DFT results

At the DFT (r2SCAN) level, a substitutional As impurity at the Cu site (site 1 of 2) in permingeatite (Cu₃SbSe₄) (1 in every 12 substituted) shows an energy of substitution of 1.91 eV.

At the DFT-PBEsol level, In substituting for Zn in MgHfZn2 (space group Fm-3m) (1 in 16) shows an energy of substitution of 0.54 eV.

At the PBEsol+D3(BJ) level, a substitutional As impurity at the P site in ZnAgPS₄ (space group I4̄) (1 in every 5 substituted) (remark: doubtful: it includes the strain energy of another functional's geometry) shows an energy of substitution of 1.05 eV.

At the mBEEF level, a substitutional Li impurity at the Mg site in GaPt₂Mg (space group I4/mmm) (1 in every 8 substituted) (remark: doubtful: it includes the strain energy of another functional's geometry) shows an energy of substitution of -0.13 eV.